Computed values

Compound; Case; Functional; Remark; Result
H interstitial close to the Ge(110)/GeO₂ interface; host a-GeO₂, depth from interface 2: 5.6 Å, bonded neighbors: 1 O at q = +1, 1 O at q = -1; HISS; "one site in one model; its rebonding leaves an atom further out short of a bond; the H stays a proton, with its electrons on the stack's own atoms; the same calculation in HSE06 missed its lab check"; transition level above valence band of Ge (+1/-1) 0.80 eV
a Ge dangling bond (backed by two Ge and one O) with Sb in place of the Ge near the interface of HfO2 on Ge(001); 0.3 Å into the Ge from interface 2, the lower (001) face of Ge against HfO2; hybrid DFT (HSE06); "one site in one model; one charge is only metastable; includes a wider rearrangement of the stack; this method missed its lab check"; transition level above valence band of Ge (-1/-2) 0.98 eV